Computed values

According to HSE06 on r²SCAN geometries, Si-site In impurity at the 90-degree Shockley partial dislocation in elemental silicon (Fd-3m, no. 227) (Burgers vector 1/6⟨112⟩, line along ⟨110⟩, glide plane (111), core structure: glide set, with the single-period reconstruction, one defect per 15.4 Å of line) (remark: the same calculation in r2SCAN missed its lab check) has a dislocation binding energy for a Fermi level 0.1 eV above the valence band maximum, positive if attractive of 0.84 eV and a dislocation binding energy for a Fermi level 0.98 eV above the valence band maximum, positive if attractive of 0.74 eV.